Calculated properties

Task: estimate the PBEsol result for Th3P4-type La$_{3}$S$_{4}$.
Answer: minimum eigenvalue of the electron-phonon resistivity tensor ρ$_{e}$-ph at 300 K 238.29 micro-ohm cm, resistivity anisotropy ρ$_{max}$/ρ$_{min}$ 1.00, phonon contribution to the electrical resistivity at 77 K (Ziman formula) 40.51 micro-ohm cm, phonon-limited (1/ρ)(dρ/dT) at T = 300 K 0.358 % per K, Drude scattering time τ at 300 K 4.2 fs and DFT-PBEsol intraband plasma frequency 2.22 eV

Task: estimate the r2SCAN result for orthorhombic AlN$_{2}$Zr$_{4}$ in #63.
Answer: minimum eigenvalue of the electron-phonon resistivity tensor ρ$_{e}$-ph at 300 K 21.99 micro-ohm cm

Q: What does PBEsol give for rhombohedral C$_{3}$NTi$_{4}$ in #166?
A: The minimum eigenvalue of the electron-phonon resistivity tensor ρ$_{e}$-ph at 300 K is 11.94 micro-ohm cm, the resistivity anisotropy ρ$_{max}$/ρ$_{min}$ is 1.48, the phonon contribution to the electrical resistivity at 77 K (Ziman formula) is 0.53 micro-ohm cm, the phonon-limited (1/ρ)(dρ/dT) at T = 300 K is 0.529 % per K, the Drude scattering time τ at 300 K is 18.4 fs and the DFT-PBEsol intraband plasma frequency is 4.45 eV.

Task: estimate the r2SCAN result for Ba2Nb5O9 in P4/mmm (spin-orbit: if heavy).
Answer: minimum eigenvalue of the electron-phonon resistivity tensor ρ$_{e}$-ph at 300 K 17.16 micro-ohm cm, resistivity anisotropy ρ$_{max}$/ρ$_{min}$ 6.37, phonon-limited resistivity at 77 K from the Ziman formula (r2SCAN, including any spin-orbit correction) 1.65 micro-ohm cm, temperature coefficient of the phonon-limited resistivity at 300 K (r2SCAN, with any spin-orbit correction) 0.451 % per K, Drude relaxation time at 300 K (r2SCAN, with any spin-orbit correction) 21.7 fs and r2SCAN plasma energy including any spin-orbit correction 3.08 eV

Task: estimate the r2SCAN result for Ca2N in R-3m.
Answer: minimum eigenvalue of the electron-phonon resistivity tensor ρ$_{e}$-ph at 300 K 6.70 micro-ohm cm

Q: What does PBEsol give for hexagonal Al$_{4}$Sc$_{5}$ in #193?
A: The minimum eigenvalue of the electron-phonon resistivity tensor ρ$_{e}$-ph at 300 K is 73.20 micro-ohm cm, the resistivity anisotropy ρ$_{max}$/ρ$_{min}$ is 3.46, the phonon contribution to the electrical resistivity at 77 K (Ziman formula) is 21.05 micro-ohm cm, the phonon-limited (1/ρ)(dρ/dT) at T = 300 K is 0.368 % per K, the Drude scattering time τ at 300 K is 10.0 fs and the DFT-PBEsol intraband plasma frequency is 1.87 eV.

Task: estimate the PBEsol result for α-CNb$_{2}$ in #62.
Answer: minimum eigenvalue of the electron-phonon resistivity tensor ρ$_{e}$-ph at 300 K 33.08 micro-ohm cm, resistivity anisotropy ρ$_{max}$/ρ$_{min}$ 1.52, phonon contribution to the electrical resistivity at 77 K (Ziman formula) 4.30 micro-ohm cm, phonon-limited (1/ρ)(dρ/dT) at T = 300 K 0.413 % per K, Drude scattering time τ at 300 K 26.2 fs and DFT-PBEsol intraband plasma frequency 2.16 eV

Q: What does r2SCAN give for Ti3ZnO in Cmcm?
A: The minimum eigenvalue of the electron-phonon resistivity tensor ρ$_{e}$-ph at 300 K is 22.73 micro-ohm cm.

Q: What does PBEsol give for TcAl in P4/nmm?
A: The minimum eigenvalue of the electron-phonon resistivity tensor ρ$_{e}$-ph at 300 K is 19.32 micro-ohm cm, the resistivity anisotropy ρ$_{max}$/ρ$_{min}$ is 1.86, the phonon contribution to the electrical resistivity at 77 K (Ziman formula) is 2.75 micro-ohm cm, the phonon-limited (1/ρ)(dρ/dT) at T = 300 K is 0.387 % per K, the Drude scattering time τ at 300 K is 55.3 fs and the DFT-PBEsol intraband plasma frequency is 1.97 eV.

Task: estimate the PBEsol result for orthorhombic Sc$_{3}$Se$_{4}$ in #65.
Answer: minimum eigenvalue of the electron-phonon resistivity tensor ρ$_{e}$-ph at 300 K 24.19 micro-ohm cm, resistivity anisotropy ρ$_{max}$/ρ$_{min}$ 1.08, phonon contribution to the electrical resistivity at 77 K (Ziman formula) 3.14 micro-ohm cm, phonon-limited (1/ρ)(dρ/dT) at T = 300 K 0.375 % per K, Drude scattering time τ at 300 K 15.4 fs and DFT-PBEsol intraband plasma frequency 3.57 eV

Task: estimate the PBEsol result for orthorhombic N$_{2}$Sc$_{2}$Zr in #71.
Answer: minimum eigenvalue of the electron-phonon resistivity tensor ρ$_{e}$-ph at 300 K 15.26 micro-ohm cm, resistivity anisotropy ρ$_{max}$/ρ$_{min}$ 2.06, phonon contribution to the electrical resistivity at 77 K (Ziman formula) 1.38 micro-ohm cm, phonon-limited (1/ρ)(dρ/dT) at T = 300 K 0.455 % per K, Drude scattering time τ at 300 K 14.2 fs and DFT-PBEsol intraband plasma frequency 4.19 eV

Task: estimate the PBEsol result for hexagonal As$_{3}$GeMgRh$_{6}$ in #187.
Answer: minimum eigenvalue of the electron-phonon resistivity tensor ρ$_{e}$-ph at 300 K 59.01 micro-ohm cm, resistivity anisotropy ρ$_{max}$/ρ$_{min}$ 1.04, phonon contribution to the electrical resistivity at 77 K (Ziman formula) 9.68 micro-ohm cm, phonon-limited (1/ρ)(dρ/dT) at T = 300 K 0.361 % per K, Drude scattering time τ at 300 K 9.6 fs and DFT-PBEsol intraband plasma frequency 2.90 eV